DFT results

rhombohedral BiFeO3 (R3c), at 6 GPa
functional: hybrid DFT (HSE06)
computed band gap: 3.2 eV